near-interface V_N in a SiO₂/Si₃N₄ stack, 6.2 Å from interface 2 in a-Si₃N₄, coordinated by 3 Si by DFT-HSE06 (remark: one site in one model; a nearby site is lower; a lower state of another sort isn't counted; this method missed its lab check; includes rebonding) -> vertical defect level above the valence band edge of amorphous Si₃N₄, charge state +1 to 0 3.36 eV, reorganisation energy released in charge state 0 after vertical charge transition from +1 1.59 eV, vertical defect level above the valence band edge of amorphous Si₃N₄, charge state 0 to +1 0.28 eV, reorganisation energy released in charge state +1 after vertical charge transition from 0 1.48 eV, 1D configuration coordinate offset ΔQ, charge states +1/0 10.5 amu^½ Å